compound & space group & system & theory & remark & result \\
\hline
rutile TiO2 & P42/mnm & Mo on Ti's site, net spin 0 μB at charge +2 and 1 μB at charge +1 & hybrid DFT (HSE06) & depends on the cell's size; the host also self-traps holes; such values missed their lab check & spectral width of the emission at T = 0 K (h⁺ capture, initial q = +1) 0.49 eV \\
the reaction SiFCH3* → CH3* + SiF* on Si-terminated HfSi(210) (axes b < c < a) & - & - & harmonic transition-state theory on optB88-vdW//rev-vdW-DF2 & the same calculation in rev-vdW-DF2 missed its lab check on barriers & log₁₀ of the forward rate constant kf (s⁻¹) at 200 °C -0.9; log₁₀ of the forward rate constant kf (s⁻¹) at 300 °C 1.6; log₁₀ of the forward rate constant kf (s⁻¹) at 400 °C 3.3; log10 of the reverse rate constant in s⁻¹ at 300 °C, per site at unit coverages 10.0 \\
the reactant complex of the gas-phase protolysis PtH2F4 + H2 → PtH3F3 + HF & - & singlet & ωB97M-V//ωB97X-D3(BJ) & not checked against measurements; strong spin-orbit coupling is left out & relative enthalpy at 298 K (vs. separated reactants) -89.1 kJ mol⁻¹ \\
hydroxylated bixbyite Y2O3(111) surface with 3.1 bridging OH groups per nm² & - & Zn atom (in C2H5Zn; bonded to C, and to 2 O of the surface) of the adsorbed product of the step O-H* + ZnEt2 → O-ZnEt* + C2H6, at a coverage of 0.52/nm² & r²SCAN+rVV10 & the product may have lower forms & bonded Zn–C distance 1.95 Å; smallest r(Zn–O) to a substrate atom 1.91 Å; longest Zn–O(surf) bond length 2.18 Å; Δz above the uppermost heavy atom of the adsorbate-free surface 1.0 Å \\